Computed values

Q: What does PET-OMAD-S (machine-learned potential) give for rhombohedral B₅Al₂As₃Sb₄ in R3m?
A: The average volume per atom is 18.4 Å^3/atom.

Task: estimate the r²SCAN result for orthorhombic ordered CuGeS₀.₅Se₁.₅ in Cmmm.
Answer: a 7.542 Å, unit-cell edge length b 10.33 Å, cell parameter along the c axis 3.771 Å, density 6.119 g cm⁻³ and nearest-neighbor distance averaged over all atoms 2.567 Å

Q: What does mBEEF give for tetragonal Ni₂Co₃Si₅ in P4/mmm (remark: doubtful: it includes the strain energy of another functional's geometry)?
A: The ΔE_f is -0.35 eV per atom.

Task: estimate the PET-OMat-S (machine-learned potential) result for rhombohedral Co₃MoSi₄ in R3 ((0001) biaxial strain, ε = +1%).
Answer: ΔE vs. the undeformed cell 2.030 meV/atom and average in-plane stress (σ_xx + σ_yy)/2 (tensile > 0) 2.644 GPa